{"compound": "Ru(cymene)(tmm) adsorbed on Ru(0001) precovered with 1.9 tmm per nm²", "system": "1.59 nm² cell, cymene: p-cymene, tmm: trimethylenemethane", "method": "rev-vdW-DF2", "longest Ru–C bond in the adsorbed species [Å]": 2.26, "maximum C-C bond length within the adsorbate [Å]": 1.54}